r2SCAN run on Zr6Ni7Sn6 (space group P3m1), (0001) surface, no spin finished: surface formation energy = 1.74 J m-2
r2SCAN run on rhombohedral B4 C3 Ti2 W2 (space group R-3m) finished: V/N = 9.3 Å^3/atom